Calculations on B2 CoAl [Pm-3m] (+1.5% biaxial strain in the (111) plane) with PBEsol yield a product of resistivity and electron mean free path in the ab plane of 16.85 10⁻¹⁶ Ω m², a bulk resistivity × MFP, c direction of 16.94 10⁻¹⁶ Ω m², an E$_{strain}$ of 6.892 meV/atom and a direction-averaged in-plane stress σ$_{ip}$ (positive for tension) of 6.332 GPa.

Calculations on L10 titanium aluminide (at 15 GPa) with vdW-DF-cx yield a product of resistivity and electron mean free path in the ab plane of 7.293 10⁻¹⁶ Ω m² and a bulk resistivity × MFP, c direction of 9.574 10⁻¹⁶ Ω m².